Simulation summary

- Ni₇PdFe₄ [P1̄], neutral antisite palladium on the iron sublattice (next to 3 Fe, 8 Ni and 1 Pd), cell size N_atoms = 24: OFR2 electronic density of states near the Fermi level (within about 0.4 eV) 0.927 states/eV per atom, spin polarisation of the electronic states near the Fermi level -62.31 %, total magnetic moment per cell 30.07 μ_B, largest single-site spin moment (m_max) 2.894 μ_B
- K2NiPbN6O12 [Fm-3], C substituting for N, 1 in 12: HSE06 cell parameter a 10.65 Å, average distance from the dopant site to its 2 nearest neighbors 1.218 Å, per-atom volume change ΔV/V0 -0.839 %
- NbZr₃N₃ [Cmcm]: PBEsol electronic density of states near the Fermi level (within about 0.4 eV) 0.458 states/eV per atom, G_Hill 110.6 GPa, isotropic Young's modulus in the Voigt–Reuss–Hill (VRH) scheme 287.1 GPa, polycrystalline Poisson's ratio ν (Hill average) 0.298, polycrystalline longitudinal elastic wave velocity vl 7.171 km/s, transverse wave speed cT in a polycrystalline solid 3.848 km/s
- AuPt₂, (0001) film, ~14 Å thick ({111} of the parent cubic lattice), outermost Pt replaced by Ni: PBEsol mean nearest-neighbour (NN) spacing 2.673 Å, thickness between the outermost atoms 11.13 Å, nearest-neighbour separation between a substitutional atom and the host film 2.617 Å
- Al₂CaSe₄ [Cccm], substitutional indium impurity at the aluminum site, substitution level 1/12: HSE06 calculated widest band gap in the vicinity of the Fermi level 3.573 eV, calculated HOMO-LUMO energy gap ΔEHL 3.573 eV
- Bi₂Mn₂Ca [P3̄m1], neutral bismuth vacancy, cell size N_atoms = 30: r2SCAN mean outward relaxation of the nearest neighbours around the defect -0.308 Å, maximum displacement of a host atom from its unrelaxed position 0.555 Å
- (1 0 0)-oriented SnGeO₄ surface [Pmmm], d_slab = 7.6 Å: optB86b-vdW (remark: doubtful: it includes the strain energy of another functional's geometry) γ_surf 2.05 J m⁻²
- CoNiZnGe [F-43m], (110) surface, 6.0 Å film: BEEF-vdW (remark: doubtful: it includes the strain energy of another functional's geometry) γ_surf 1.09 J m⁻²
- PtRhGe₂ [Pmn2₁]: r2SCAN atomic volume 15.7 Å3/atom
- Co₂YGe₂ [Cmme]: r2SCAN cell parameter a 5.669 Å, unit-cell parameter b 5.670 Å, lattice parameter c 9.618 Å
- BiCe₂Li₆As₃ [Cm]: PBEsol mean interatomic distance between arsenic and its 10 nearest neighbouring atoms 2.870 Å, mean interatomic distance between bismuth and its 10 nearest neighbouring atoms 2.952 Å
- AuKBr₃ [C2/m]: HISS calculated bandgap energy 1.49 eV
- Cu₃Pt₂Mo₃ [P4̄m2], substitutional gallium impurity at the platinum site (next to 8 Cu and 4 Mo), substitution level 1/8: PET-OMAD-S (machine-learned potential) substitutional energy 0.74 eV
- Cs2LaLuS4 [P-3m1], neutral La vacancy, 32-atom cell: HSE06 calculated widest band gap in the vicinity of the Fermi level 2.214 eV, calculated HOMO-LUMO energy gap ΔEHL 0.000 eV, total magnetic moment per cell 3 μ_B, largest single-site spin moment (m_max) 0.308 μ_B
- AgRuO₄ [C2/c], neutral helium interstitial, cell size N_atoms = 24: TM electronic density of states near the Fermi level (within about 0.4 eV) 0.492 states/eV per atom
- Ge3Te4 [R-3m], sheet, 1 layer: HSE06 (remark: doubtful) electronic density of states near the Fermi level (within about 0.2 eV) 0.487 states/eV per atom
- (101̄0)-oriented Al₆Sc₂Y surface [P6/mmm], d_slab = 6.7 Å: LDA (remark: doubtful: it includes the strain energy of another functional's geometry) γ_surf 1.52 J m⁻²
- (1 1 0)-oriented double perovskite barium holmium niobate surface, d_slab = 8.9 Å: HSE06 electron affinity 2.69 eV
- Ti4IrAu [P4/mmm], (110) surface, 6.4 Å film: r2SCAN work function 4.02 eV
- (0 0 1)-oriented IrBa₂O₄ surface [I4/mmm], d_slab = 13.2 Å: LDA electronic density of states near the Fermi level (within about 0.2 eV) 0.549 states/eV per atom
- promethium oxide [P3̄m1], neutral oxygen vacancy (4-fold site), cell size N_atoms = 30: r2SCAN mean outward relaxation of the nearest neighbours around the defect 0.016 Å, maximum displacement of a host atom from its unrelaxed position 0.063 Å
- Cd₆GdLa [P6̄m2]: PBEsol electronic density of states near the Fermi level (within about 0.4 eV) 0.936 states/eV per atom, spin polarisation of the electronic states near the Fermi level -35.32 %, largest single-site spin moment (m_max) 7.102 μ_B, mixing enthalpy with respect to P63/mmc GdCd₃ and P63/mmc LaCd₃ 8.023 meV atom⁻¹
- Si₄C₃Ge [Pmn2₁]: optB88-vdW electronic density of states near the Fermi level (within about 0.4 eV) 0.122 states/eV per atom
- (1 0 0)-oriented MgBa₂P₂ surface [Cmc2₁], d_slab = 8.9 Å: BEEF-vdW (remark: doubtful: it includes the strain energy of another functional's geometry) γ_surf 0.82 J m⁻²
- ZnPt₉La₃B₂ [P3̄m1], substitutional carbon impurity at the boron site, substitution level 1/4: r2SCAN electronic density of states near the Fermi level (within about 0.4 eV) 0.241 states/eV per atom
- Ta6W5Ru [Immm], neutral Ru-on-W antisite (site 3 of 3), 24-atom cell: HSE06 electronic density of states near the Fermi level (within about 0.4 eV) 0.428 states/eV per atom
- NiPd₃Fe₂ [C2/m]: PBEsol lowest optical-branch frequency at the BZ center (negative for an imaginary mode) 108.9 1/cm
- GaMo₂W [P4₂/mmc]: PET-OMAD-S (machine-learned potential) G_Hill 120.7 GPa, isotropic Young's modulus in the Voigt–Reuss–Hill (VRH) scheme 310.1 GPa, second-order elastic constant C11 456.0 GPa, second-order elastic constant C12 131.2 GPa, second-order elastic constant C13 129.1 GPa, second-order elastic constant C33 467.5 GPa
- Hf2NiAsP [P63/mmc]: PBEsol calculated bandgap energy 0.00 eV
- RbMnVCl6 [P312], (11-20) surface, 12.6 Å film: LDA (remark: doubtful: it includes the strain energy of another functional's geometry) γ_surf 0.36 J m⁻²
- TiRhGe [P63/mmc], (11-20) surface, 8.6 Å film: r2SCAN+D3(BJ) work function 4.46 eV
- (0 1 0)-oriented AuCsClF₂ surface [C2/m], d_slab = 9.8 Å: r2SCAN γ_surf 0.16 J m⁻²